{"formula": "Zr2Ir3Pt3", "sg": "P4mm", "xc": "r2SCAN", "modulus of elasticity in shear [GPa]": 142, "Young's modulus E [GPa]": 362}
{"formula": "Mg2NBr", "sg": "R-3m, rhombohedral", "xc": "r2SCAN", "bulk modulus [GPa]": 83}
{"formula": "LaBiSnS5", "sg": "P21/m, monoclinic", "xc": "r2SCAN+rVV10", "density [g/cm^3]": 5.53, "formation energy ΔEcp relative to the most competing phases [meV atom⁻¹]": 65, "cohesive energy of the solid [eV atom⁻¹]": 4.29}
{"formula": "SrCoPd", "sg": "P4/nmm, tetragonal", "xc": "r2SCAN", "formation energy from the elements [eV atom⁻¹]": -0.05}
{"formula": "Mn3ReN4", "sg": "I222", "xc": "r2SCAN", "remark": "the magnetic order is undecided", "magnetic moment per atom [μ_B/atom]": 0.00}
{"formula": "La2FeTe4", "sg": "Fd-3m, cubic", "xc": "r2SCAN+rVV10", "V/N [Å3/atom]": 36.7}
{"formula": "V4MnNiIrSn", "sg": "R3m, rhombohedral", "xc": "r2SCAN", "density [g/cm^3]": 9.34, "formation energy ΔEcp relative to the most competing phases [meV atom⁻¹]": 155, "cohesive energy of the solid [eV atom⁻¹]": 4.85, "Fermi-level density of states [per eV per atom]": 0.45}
{"formula": "Li2MgIn2VO6", "sg": "C2/m, monoclinic", "xc": "r2SCAN+U", "site magnetic moment (max.) [μ_B]": 2.26, "net magnetization [T]": 0.00, "energy change from FM to the most stable non-FM ordering [meV per magnetic atom]": -1}
{"formula": "stannite Cu2HgSiTe4", "sg": "I-42m", "xc": "r2SCAN+rVV10", "formation energy from the elements [eV atom⁻¹]": -0.13}
{"formula": "HfSbSiSe6", "sg": "P21/c", "xc": "r2SCAN+rVV10", "calculated VBM–CBM gap [eV]": 0.00}
{"formula": "PtHfTeSe6", "sg": "P3m1, trigonal", "xc": "r2SCAN+rVV10", "formation energy from the elements [eV atom⁻¹]": -0.58}
{"formula": "Li2BaI4", "sg": "I422, tetragonal", "xc": "AFQMC on cohesion (against r2SCAN)", "change in cohesive energy on going from DFT to auxiliary-field QMC [eV atom⁻¹]": 0.13}
{"formula": "Y2AgIn2", "sg": "P21/m, monoclinic", "xc": "r2SCAN", "formation energy from the elements [eV atom⁻¹]": -0.53}
{"formula": "Ti5B6", "sg": "Cmmm", "xc": "r2SCAN", "magnetic moment per atom [μ_B/atom]": 0.00}
{"formula": "Cu3O4", "sg": "Pm-3n, cubic", "xc": "r2SCAN+U", "remark": "the magnetic order is undecided", "site magnetic moment (max.) [μ_B]": 0.45, "net magnetization [T]": 0.02, "abs(P(EF)) [%]": 16, "energy change from FM to the most stable non-FM ordering [meV per magnetic atom]": -17}
{"formula": "Pb3Cu8O16", "sg": "P-4, tetragonal", "xc": "r2SCAN", "modulus of elasticity in shear [GPa]": 43, "Young's modulus E [GPa]": 114}